Crystal; Symmetry; System; Functional; Remark; Result
alpha-quartz SiO2; P3221; P on Si's site next to S on O's site, charge -1, C1 symmetry, atom: the defect's P, with 3 O as neighbours; r2SCAN; further local modes may be missing; "Einstein frequency along the stiffest axis (all other atoms fixed) 533 1/cm; Einstein-oscillator wavenumber ν̃_E for one atom vibrating along its second-stiffest axis in an otherwise rigid lattice 477 1/cm; Einstein-oscillator wavenumber ν̃_E for one atom vibrating along its axis of smallest force constant in an otherwise rigid lattice 453 1/cm"
monoclinic HfO2; P2_1/c, monoclinic; H interstitial adjacent to a vacant O site (H_i–Va_O), charge -1, at a 4-fold site of O, C1 symmetry, atom: the defect's H, with 3 Hf and 3 O as neighbours; r2SCAN; -; "Einstein frequency along the stiffest axis (all other atoms fixed) 1477 1/cm; Einstein-oscillator wavenumber ν̃_E for one atom vibrating along its second-stiffest axis in an otherwise rigid lattice 1112 1/cm; Einstein-oscillator wavenumber ν̃_E for one atom vibrating along its axis of smallest force constant in an otherwise rigid lattice 764 1/cm"
diamond cubic Si; -; native Si interstitial adjacent to a substitutional Bi atom (Si_i–Bi_Si), charge +1, Cs symmetry, atom: the defect's Si, with 6 Si and 1 Bi as neighbours; HSE06 at r2SCAN's lattice; -; highest single-atom vibrational wavenumber in a 64-site cell with one k-point and all other atoms frozen 339 1/cm
4H-SiC; -; O interstitial adjacent to a native C interstitial (O_i–C_i), 4H polytype, charge +2, Cs symmetry, atom: the defect's O, with 1 C and 2 Si as neighbours; r2SCAN; further local modes may be missing; "Einstein frequency along the stiffest axis (all other atoms fixed) 961 1/cm; Einstein-oscillator wavenumber ν̃_E for one atom vibrating along its second-stiffest axis in an otherwise rigid lattice 671 1/cm; Einstein-oscillator wavenumber ν̃_E for one atom vibrating along its axis of smallest force constant in an otherwise rigid lattice 307 1/cm"